DFT results

When CaLa₂SnO₆ (R3) is calculated with r²SCAN, the B/G ratio is 1.96, the longitudinal elastic wave velocity (vl) is 5.38 km s⁻¹, the speed of sound (transverse waves) is 2.96 km s⁻¹, the mean acoustic wave velocity is 3.30 km s⁻¹, the Debye temperature is 403 K and the minimal lattice thermal conductivity (k_min) is 1.1 W m⁻¹ K⁻¹.

We ran r²SCAN on GdVB4 (Pbam) (remark: metallic, and in good metals electrons carry most of the heat) and found that its B/G ratio is 1.06, its longitudinal elastic wave velocity (vl) is 8.30 km s⁻¹, its speed of sound (transverse waves) is 5.37 km s⁻¹, its mean acoustic wave velocity is 5.89 km s⁻¹, its Debye temperature is 809 K and its minimal lattice thermal conductivity (k_min) is 2.3 W m⁻¹ K⁻¹.